## ScCu2InO4 (space group C2/m), Ti substituting for Sc, 1 in 4
HSE06 results
calculated energy of the lowest unoccupied state relative to the highest occupied state: 1.511 eV
net magnetic moment of the simulation cell (spin only): 1 μ_B
maximum site-projected spin moment: 0.783 μ_B